Computed values

Crystal, System, Theory, IAO charge on Co [e], net IAO partial charge on the bound oxalate [e], Mean IAO partial charge on the H₂O ligands [e], Hydroxide ligand IAO charge [e], Partial charge on the most positive H atom from intrinsic atomic orbital analysis [e]
aqueous [Co(C2O4)(OH)(H2O)3] complex, "octahedral, singlet, ligand bound by 2 carboxyl O; ligand, in any protonation state: oxalate", ωB97M-V/SMD//B3LYP-D4 with no outer waters, 1.46, -1.39, 0.17, -0.56, 0.445